beta-RbCrCl3 (space group C2/m)
functional: r2SCAN+rVV10
remark: not the ground state; doubtful: the cells may differ in a second way, such as a distortion that only some of them made, so their differences needn't come from the stated change
computed band gap: 0.94 eV

Ga₂AlSe₃ (space group P1̄)
functional: PET-OMat-S+D3(BJ) (machine-learned potential)
energy of formation: -0.60 eV per atom